Calculated properties

sulfur at the Σ17 (410)[001] symmetric tilt boundary in face-centered cubic copper (area per solute atom of 0.79 nm²) was studied in PBEsol (remark: the same calculation in r2SCAN missed its lab check), where its segregation energy from a substitutional site in bulk Cu (negative if bound) (most stable site) equals -0.94 eV.